Computed values

When Ni2V3NbB [Fd-3m, #227] is calculated with PBE, the a-axis length is 11.28 Å. We ran PBEsol on Ge2BiSb3Te8 [Pm] and found that its calculated E_g (direct) is 0.301 eV. We ran PBE on TiC [Fm-3m] (on the lattice of TiN) and found that its N(E) within ~0.2 eV of E_F is 0.141 states/eV per atom. We ran PET-OMat-S (machine-learned potential) on Hf2ZrNb2N5 [R3m] and found that its volume per atom is 11.5 Å³/atom. When a sheet of SnGeS2Se2 is calculated with HSE06, the calculated E_g is 1.11 eV. We ran r2SCAN on SnTiCa2O6 [Pmm2, #25] and found that its calculated E_g (direct) is 3.735 eV. When Hf5SiN8 [R-3m, #166] is calculated with PET-OMat-S (machine-learned potential), the elastic stiffness constant C44 is 62.87 GPa, the Hill-averaged Poisson ratio is 0.312, the speed of sound (longitudinal, polycrystalline) is 5.776 km s⁻¹, the isotropic aggregate V_S is 3.018 km s⁻¹ and the Debye characteristic temperature from elastic data is 432.9 K. When Ni3PdSi4 [Pm, #6] (+1.5% (001) biaxial strain, out-of-plane dimension fixed) is calculated with PBE, the N(E) within ~0.2 eV of E_F is 0.268 states/eV per atom. When cubic AlLaO3 (+1.12% [001]/[110] shear strain) is calculated with PBE, the strain-induced change in total energy is 0.630 meV/atom and the τ_shear is 1.689 GPa. We ran PBEsol on a 2D sheet of ordered MoS0.5Se1.5 (uniaxially strained in-plane by +2%, normal to a shortest lattice vector, remaining dimensions unchanged) and found that its calculated E_g is 1.50 eV. We ran PET-OMat-S (machine-learned potential) on SnSb2Se2Te2 [R-3m, #166] (+1.6% (0001) biaxial strain, out-of-plane dimension fixed) and found that its strain-induced change in total energy is 4.101 meV/atom and its half-trace of the in-plane stress tensor (compression negative) is 1.328 GPa. We ran r2SCAN on In2GaAs2Sb [P-3m1] (-2.4% biaxial strain in the (0001) plane) and found that its half-trace of the in-plane stress tensor (compression negative) is -2.734 GPa. We ran GFN1-xTB (tight binding) on ordered Ge0.125Si0.875C [P3m1, #156] and found that its calculated E_g is 2.53 eV. We ran SevenNet-0+D3(BJ) (machine-learned potential) on ordered KCl0.5Br0.5 [Cm, #8] and found that its volume per atom is 32.8 Å³/atom. When Ta3Ge2Si4 [Fmm2] is calculated with LDA, the N(E) within ~0.2 eV of E_F is 0.273 states/eV per atom. We ran PBEsol on SrCu2N2 [P2/m] (-0.75% biaxial strain in the (010) plane) and found that its calculated E_g is 0.00 eV.